Simulation summary

gaseous Hf(NHtBu)(OMe)3, name: (tert-butylamido)trimethoxohafnium | ωB97M-V//ωB97X-D3(BJ) (remark: the ion is at best metastable) | Hf 6s character of the added electron's orbital in the geometry-optimised anion: 28 % | Hf 5d character of the added electron's orbital in the geometry-optimised anion: 26 % | fraction of the relaxed anion's excess-electron orbital outside the occupied free-atom shells: 32 % | RMS orbital radius of the additional electron in the relaxed negative ion: 2.9 Å